At the r2SCAN level, Pt substituting for Pd in Ti6PdAu in Pm-3 (1 in 4) shows a substitutional energy of -1.41 eV.

According to HISS, the point defect Co(Ni) (site 4 of 5) in monoclinic PtNi₇Ge₈ in Cm, monoclinic (1/14 substitution) has a mean density of states in a window of roughly ±0.4 eV centred on EF of 0.200 states/eV per atom.

According to MS1, the point defect Sn(Mg) (next to 4 In and 8 Mg) in tetragonal Mg₆InAl in P4/mmm, tetragonal (1/24 substitution) has a mean density of states in a window of roughly ±0.4 eV centred on EF of 0.407 states/eV per atom.

At the PBEsol level, a neutral Mo vacancy in MoPt2 in Cmcm (36-atom cell) shows a mean density of states in a window of roughly ±0.4 eV centred on EF of 0.662 states/eV per atom.

At the MACE-MPA-0+D3(BJ) (machine-learned potential) level, monoclinic Hf₃Zr₂S₂Se₈ in Cm, monoclinic shows a K0 of 35 GPa.

According to PBEsol, the point defect Al(Cu)[0] (next to 1 Al, 3 Co and 8 Cu) in monoclinic Co₂PtCu₁₂Al in C2/m, monoclinic (periodic cell with 32 atoms) has an average displacement of first-nearest-neighbor atoms away from the defect site of 0.015 Å and a largest displacement of a host atom of 0.076 Å.

At the r2SCAN level, tetragonal IrNiSn₄ in P4/mmm, tetragonal shows an a of 4.456 Å, a cell length c of 6.266 Å, a volumetric mass density of 9.688 g/cm³, a ⟨dNN⟩ of 2.709 Å and a shortest interatomic distance of 2.702 Å.

According to r2SCAN, monoclinic ScPb₂BiO₆(010) in P2₁/c, monoclinic (t_film = 8.8 Å) has an ionisation energy of 6.02 eV.

According to HSE06, monoclinic Al₃N₂P in Cm, monoclinic has a theoretical largest energy gap near the Fermi level of 0.975 eV and a theoretical energy gap between occupied and unoccupied states of 0.975 eV.

According to PBEsol, the (001) surface of tolovkite (IrSbS) in P213 (15.1 Å film) has a surface energy γ of 1.35 J/m^2.

According to HSE06, trigonal MgCdZn₂Te₄(112̄0) in P3m1, trigonal (t_film = 11.0 Å) has a surface energy γ of 0.22 J/m^2.

According to WC, the point defect Cr(V) (8-fold site) in hexagonal V₅BGe₃ in P6₃/mcm, hexagonal (1/20 substitution) has a mean density of states in a window of roughly ±0.4 eV centred on EF of 0.779 states/eV per atom.